DFT results

r²SCAN run on Np2Li3KS6 in C2/m, monoclinic finished: electron effective mass along [010] = 4.6 m₀, electron effective mass along [100] = 23 m₀
r2SCAN+rVV10 run on BiRbSeS in R3m, rhombohedral finished: effective mass of conduction electrons within the a–b plane = 0.17 m₀, c-axis electron effective mass = 1.2 m₀
r²SCAN run on Ca3Si2O7 in P21/c finished: electron effective mass in a direction tilted 4 degrees from the a axis = 0.54 m₀, electron effective mass along [010] = 0.56 m₀, electron effective mass at 4° from the normal to the ab plane = 0.57 m₀
r²SCAN run on TaTiSbO6 in P-1, triclinic finished: electron mass 2° off the [1−10] direction = 2.0 m₀, electron mass 19° off the [110] direction = 7.3 m₀, electron effective mass along a direction 10° from [001] = 14 m₀